Calculated properties

Crystal, Space group, Functional, Atomic volume at 300 K with phonon contributions (r2SCAN+U) [Å^3/atom]
LiCuO2, I41/amd, "r2SCAN+U+rVV10, at 300 K with vibrations", 8.43
Be3Fe2Si6O18, P6/mcc, "r2SCAN+U, at 300 K with vibrations", 12.24
Ca2CrNbO6 (calcium chromium niobium oxide), "P2_1/c, #14", "r2SCAN+U, at 300 K with vibrations", 11.61